Computed values

CaPtTeO6 (space group P312) | r²SCAN | G 55.9 GPa | Young modulus 144 GPa | Poisson ratio (ν) 0.29 | ρ 6.47 g cm⁻³ | bulk modulus −V(∂P/∂V) 102 GPa | universal anisotropy index A^U 0.68
VMoGaC (space group P-6m2) | r²SCAN | G 123 GPa | Young modulus 305 GPa | Poisson ratio (ν) 0.24 | ρ 7.59 g cm⁻³ | bulk modulus −V(∂P/∂V) 197 GPa | universal anisotropy index A^U 0.27
V2Ni9Ag (space group P4/mmm) | r²SCAN | G 98.8 GPa | Young modulus 257 GPa | Poisson ratio (ν) 0.30 | ρ 9.08 g cm⁻³ | bulk modulus −V(∂P/∂V) 217 GPa | universal anisotropy index A^U 0.60
CoFe3(PO4)4 (space group Pm) | r²SCAN+U | G 53.4 GPa | Young modulus 124 GPa | Poisson ratio (ν) 0.16 | ρ 3.68 g cm⁻³ | bulk modulus −V(∂P/∂V) 59.9 GPa | universal anisotropy index A^U 0.27
Mg5In3 (space group Cmmm) | r²SCAN | G 19.2 GPa | Young modulus 50.5 GPa | Poisson ratio (ν) 0.32 | ρ 4.30 g cm⁻³ | bulk modulus −V(∂P/∂V) 45.8 GPa | universal anisotropy index A^U 0.19
monoclinic samarium(III) molybdate | r²SCAN | G 17.3 GPa | Young modulus 48.2 GPa | Poisson ratio (ν) 0.39 | ρ 5.45 g cm⁻³ | bulk modulus −V(∂P/∂V) 74.7 GPa | universal anisotropy index A^U 11 [experimental value: Sm2Mo3O12 (phase not stated): density 5.36 g/cm³]
Ti5S4 (space group I4/m) | r²SCAN | G 41.8 GPa | Young modulus 110 GPa | Poisson ratio (ν) 0.32 | ρ 4.12 g cm⁻³ | bulk modulus −V(∂P/∂V) 102 GPa | universal anisotropy index A^U 3.3
Sb16Se21S3 (space group P-1) | r²SCAN+rVV10 | G 13.9 GPa | Young modulus 35.3 GPa | Poisson ratio (ν) 0.27 | ρ 5.58 g cm⁻³ | bulk modulus −V(∂P/∂V) 23.0 GPa | universal anisotropy index A^U 1.9